First-principles data

adsorbate-free InP(110), recoil ejection of In from the surface, kick along the outward normal to the In atom, which has 3 In-P bonds to the surface and lies 0.64 Å below the highest atom, 1.47 nm² cell at 0 K, one trajectory after a recoil of 6.812 eV
functional: r2SCAN molecular dynamics
In kinetic energy perpendicular to the surface at 139.29 fs: 2.19 eV
In kinetic energy perpendicular to the surface at 168.51 fs: 1.67 eV
In kinetic energy perpendicular to the surface at 197.73 fs: 1.28 eV
In kinetic energy perpendicular to the surface at 235.29 fs: 0.97 eV